Simulation summary

formula & case & functional & remark & result \\
\hline
SiO$_{2}$(101) (α-cristobalite, 4.9 single silanols/nm²) & band of the Si-O stretch of OH bonded to Si (mixed with the motion of the slab's own bonds; the lower in wavenumber of 2 such; 2 modes per cell) at the reacting site before the step O-HfCl3* + O → O-HfOCl2* + Cl (earlier: HfCl4 binds at O-H and loses Cl as HCl), 1.6 nm² cell & r²SCAN+rVV10 & such values missed their lab check in r2SCAN+rVV10 & harmonic wavenumber (intensity-weighted mean) 917 cm-1; harmonic wavenumber with D in place of H 918 cm-1 \\
InGaZnO$_{4}$ (amorphous, surface OH: 6.9 nm⁻²) & band of the O-H stretch of hydrogen-bonded OH bonded to two Zn (one mode per cell) at the reacting site after the step O-H* + AlMe3 → O-AlMe2* + CH4, 1.2 nm² cell & PBEsol & such values missed their lab check in r2SCAN+rVV10; one small patch, and a learned potential made the glass; the product may have lower forms & harmonic wavenumber 3307 cm-1 \\
β-Si$_{3}$N$_{4}$(0001) covered with NH$_{2}$ (6.0 nm⁻²) and NH (6.0 nm⁻²) & band of the rock of CH3 bonded to C (mixed with the rock of CH3 bonded to N; the higher in wavenumber of 2 such; one mode per cell) at the reacting site after the step N-H* + Hf(NEtMe)4 → N-Hf(NEtMe)3* + HNEtMe, 1.5 nm² cell & rev-vdW-DF2 & such values missed their lab check in r2SCAN+rVV10; the product may have lower forms & harmonic wavenumber 1053 cm-1 \\
dimerized Si(100) slab (2×1 reconstruction, one terminal H per dimer atom) & band of the symmetric Ru-C stretch of CH bonded to two C and Ru (mixed with the motion of the slab's own bonds; one mode per cell) at the reacting site after the step Si-H* + Ru(EtCp)(dmpd) → Si-Ru(EtCp)* + Hdmpd (dmpd = 2,4-dimethylpentadienyl), 1.2 nm² cell & r²SCAN+rVV10 & the product may have lower forms; less sure, as it couples to atoms that were held & harmonic wavenumber 407 cm-1; harmonic wavenumber with D in place of H 389 cm-1 \\